Computed values

| Crystal | Space group | System | Theory | Vacuum work function [eV] |
|---|---|---|---|---|
| Ca2MgNi2 | Immm, no. 71 | (100)-oriented surface, 8.3 Å film | r2SCAN+rVV10 | 3.18 |
| BaCaLa | P4/nmm, no. 129 | (100)-oriented surface, 9.8 Å film | r2SCAN+SOC | 2.55 |